DFT results

We ran DFT-HSE06 on O_i near the a-HfO2/a-Al2O3 interface (4.9 Å into the amorphous Al2O3 from interface 1, bonded to 2 Al + 1 O at charge 0, bonded to 3 Al at charge -2) (remark: one site in one model; a metastable level; the defect moves or rebonds away from this site; not converged with the cell's size; its depth differs with its charge; this method missed its lab check; includes rebonding) and found that its unrelaxed trap level (-1 → -2, initial-state geometry) above the valence band top of amorphous HfO2 is 3.80 eV, its reorganization energy in the final charge state, q = -1 → -2 is 1.94 eV and its ΔQ (-1/-2) is 4.6 amu^½ Å.